First-principles data

PBEsol predicts that tetragonal Ba2Sr2HfZr3O12 (space group P4mm) (remark: doubtful: the cell and its end members may not have kept one structure) has an energy relative to the composition-weighted average of BaSrHf2O6 and BaSrZr2O6 in their P4/mmm forms of 0.159 meV per atom.